Calculated properties

DFT-LDA predicts that rs-Al0.75Sc0.25N with 12.5 cation% B (fully relaxed Al30Sc12B6N48 supercell, one special quasi-random structure) (remark: the same calculation in r2SCAN+rVV10 missed its lab check) has an energy relative to the wurtzite phase of 82.0 meV per formula unit.

HSE06 hybrid DFT predicts that interstitial H in amorphous In-Ga-Zn oxide (In:Ga:Zn = 2:1:3) (162-atom sample no. 3, Fermi level at the conduction band minimum, against ½H2) (remark: a learned potential made the glass; the activation energy is too high, to judge by measurements) has a formation plus migration energy for long-range diffusion, from the lowest-energy site, charge state +1 of 0.23 eV.